Calculated properties

r2SCAN gives SrYCuSe$_3$ [Cmcm] a V/N of 24.5 Å3/atom.
r2SCAN gives CuAgAl$_2$ [P4/mmm] a V/N of 14.8 Å3/atom.
r2SCAN gives CoNi$_2$Pt$_4$Cu [P4mm] a V/N of 13.3 Å3/atom.
r2SCAN+rVV10 gives Sr$_7$TeI$_{12}$ [R-3] a V/N of 46.3 Å3/atom.
r2SCAN+rVV10 gives C$_{13}$H$_{15}$N$_3$O$_3$ [Cc] a V/N of 8.6 Å3/atom.
r2SCAN gives BaAsTeO6 [P312] a V/N of 15.3 Å3/atom.
r2SCAN gives NiIrSn4 [P4/mmm] a V/N of 20.7 Å3/atom.
r2SCAN+rVV10 predicts that BaEuAg$_2$As$_2$ [P-3m1] has a V/N of 25.2 Å3/atom.